Simulation summary

crystal & system & method & remark & base-10 logarithm of the reaction probability per incident gas molecule at 300 °C, if not blocked by the layer \\
\hline
loss of one O atom from adsorbed HCOOH to the Mo(110) surface, leaving CHOH* and O*, at a N(CH$_3$)$_2$ precoverage of 2.7 per nm² & slab cell with a surface area of 1.12 nm² & harmonic transition-state theory on rev-vdW-DF2 & this method missed its lab check on clean surfaces' barriers; the barrier may be too high, as the path starts above the reactants' lowest state; any barrier to entering the layer is left out & 0.0 \\
the reaction TaF5* → TaF4* + F* on Si-terminated TaSi2(10-12) precovered with 7.9 Cl per nm² & 1.53 nm² cell & harmonic transition-state theory on r2SCAN+rVV10//rev-vdW-DF2 & the same calculation in rev-vdW-DF2 missed its lab check on clean surfaces' barriers; the surface itself rearranges; counts from the reactant's rearranged layer; the top may be too high, as its layer is in a higher form than the reactant's; may include a further rebuilding of the surface; may be too fast, as any rise to the separated fragments isn't counted & -16.1 \\
the reaction Rh(Me-amd)(CO)2* → Rh(Me-amd)(CO)* + CO* on Rh(111) precovered with 6.4 CH3 per nm² & 1.57 nm² cell, Me-amd: N,N'-dimethylacetamidinate & harmonic transition-state theory on RPBE//rev-vdW-DF2 & the saddle has no imaginary mode on a rigid slab; any barrier to entering the layer is left out; may be too fast, as any rise to the separated fragments isn't counted & -9.3 \\
the reaction HCOOH* → HCO* + OH* on Ru(0001) precovered with 2.9 PF3 per nm² & 1.02 nm² cell & harmonic transition-state theory on rev-vdW-DF2 & this method missed its lab check on clean surfaces' barriers; any barrier to entering the layer is left out & -0.2 \\